Compound  Space group  System  Functional  Remark  Maximum site-projected spin moment [μB]
Ca2FeIn2O6  C2/m  -  PBE+U  -  4.160
tetragonal CaMnAsBi  I4/mmm  ε_biax = +1.5% in the (001) plane  DFT (PBEsol)  -  3.490
rhombohedral Cu2SnGeO6  R3  -  PBE+U+D3  -  0.643
monoclinic K4Na2Mn2O7  P21/c  -  DFT (r2SCAN)  -  2.600
monoclinic MnNiCl2Br2  C2/m  -  r2SCAN0  -  4.536
orthorhombic VNbO4  Cmmm  -  hybrid DFT (HSE06)  -  1.406
VCl3  R-3  -  hybrid DFT (HSE06)  not the ground state  1.796
tetragonal MnCo6Pt  P4/mmm  +1.5% biaxial strain in (100), no Poisson relaxation  DFT (r2SCAN)  -  3.366
tetragonal BaCuV2F11  I4/m  -  DFT (r2SCAN)  -  1.270
hexagonal BaSrMn2O6  P-6m2  ferromagnetic  MS2  -  2.643
tetragonal YCr4Al8  I4/mmm  -  DFT (PBE)  -  0.920
tetragonal CaNiAs  I41md  -  DFT (PBE)  -  0.000
cobaltous bromide  -  atomically thin sheet  rSCAN  -  2.518
trigonal MgAgNiF6  P-31c  -  DFT (r2SCAN)  -  1.840
orthorhombic ferric antimonate  F222  +2.4% biaxial strain in (100), no Poisson relaxation  DFT (r2SCAN)  doubtful: differences from other cells or methods may come from unequal k-meshes, smearings or other settings  3.866
chromic chloride  -  atomically thin sheet  DFT (r2SCAN)  -  2.960